Calculated properties

InBi3Sb4O12 [P1]; PBEsol; CBM effective mass 0.68 m₀
LaCoNiAs2 [I-4m2]; PBEsol; minimum optical phonon frequency ω_min at the Γ point (imaginary modes negative) 35.82 1/cm
Rh2CuGe [P4/mmm]; PBEsol; formation energy -0.32 eV per atom
BaLa2Pt [R3m]; BEEF-vdW; atomic volume 41.2 A^3/atom
VIrCo [P63/mmc]; LDA (remark: doubtful: it includes the strain energy of another functional's geometry); formation energy -0.41 eV per atom
Pb5ZnSe2Te4 [P3m1]; HSE06; CBM effective mass 0.51 m₀
SrCoSi [P4/nmm]; HSE06; density of states N(E) averaged over approximately EF ± 0.2 eV 0.390 states/eV per atom; modulus of rigidity (Hill average) 32.47 GPa; modulus of elasticity (Hill average) 77.10 GPa; C11 150.7 GPa; C12 15.26 GPa; C13 17.27 GPa
Ga3NPSb [P3m1], shear strain of +2.25% between the [0001] and [11-20] directions; PBEsol (remark: without LO-TO splitting); highest-frequency Γ mode without LO–TO splitting 558 1/cm
Mg2Ru2O8ClF [Cm]; SevenNet-l3i5 (machine-learned potential); formation energy -1.36 eV per atom
K2CuIrH6 [P-3m1]; mBJ (remark: doubtful); mh* (harmonic average over directions) 4.726 m₀
CsCl-type RhIn [Pm-3m], (001) biaxial strain, ε = -3%; HSE03 (remark: doubtful); E(ε) − E(0) -3.255 meV atom⁻¹
Hf4AsN2S [P-6m2]; PBEsol; atomic volume 14.4 A^3/atom
CaSO4 [I41/amd]; r2SCAN; formation energy -2.42 eV per atom [observed: CaSO4 (anhydrite, Cmcm): formation enthalpy -1434.5 kJ/mol (298 K)]
MgSbTe2Br [C2/m]; r2SCAN0; calculated band gap 2.59 eV
MgScS2 [R-3m]; LDA; formation energy -1.76 eV per atom
In4N3P [P3m1]; LDA; formation energy -0.09 eV per atom